DFT-r2SCAN gives Y2IrO5 in P-4m2 a density of 7.24 g/cm³, an energy above competing phases of 89 meV/atom, a cohesive energy of 6.40 eV/atom and a states at Fermi level of 0.18 per eV per atom.

DFT-r2SCAN gives CaNiPd6 in Fm-3m a volume of 15.4 Å³ per atom.